Calculated properties

With rev-vdW-DF2, we obtain for the decomposition of AlCl₃* to AlCl₂* + Cl* on the Al/Sc termination of Al₃Sc(111) in the presence of preadsorbed aluminum (16.4 atoms/nm²) (supercell area of 1.16 nm²) (remark: the surface itself rearranges; further bonds break past the saddle) a r(Al···Cl) of the scissile bond in the transition structure of 3.90 Å, a TS imaginary mode frequency with a frozen slab (absolute value) of 15 1/cm, a q<sub>Bader</sub>(ads) at the TS of -1.44 e and a ZPE correction to the forward barrier of -0.01 eV. Calculations on the surface reaction AlHCl<sub>2</sub>* → AlHCl* + Cl* over θ-CuAl<sub>2</sub>(101) (Al/Cu termination) with rev-vdW-DF2 yield a r(Al···Cl) of the scissile bond in the transition structure of 3.15 Å, a TS imaginary mode frequency with a frozen slab (absolute value) of 67 1/cm, a q<sub>Bader</sub>(ads) at the TS of -0.34 e and a ZPE correction to the forward barrier of -0.03 eV. With rev-vdW-DF2, we obtain for the dissociation of adsorbed AlCl₃ into adsorbed AlCl₂ and Cl on the Al/Ru-terminated RuAl(110) surface (remark: it probably has a faster way to split) a r(Al···Cl) of the scissile bond in the transition structure of 2.43 Å, a TS imaginary mode frequency with a frozen slab (absolute value) of 52 1/cm, a q<sub>Bader</sub>(ads) at the TS of -0.21 e and a ZPE correction to the forward barrier of -0.02 eV.